Simulation summary

ferroelectric NNaO2 (110) surface, 15.2 Å slab by HSE06@PBE => E_vac − E_CBM 2.6 eV
HfO3Pd (11-20) surface in R-3, 8.2 Å slab by PBE (remark: doubtful: the cells may differ in a second way, such as a distortion that only some of them made, so their differences needn't come from the stated change) => E_vac − E_CBM 5.3 eV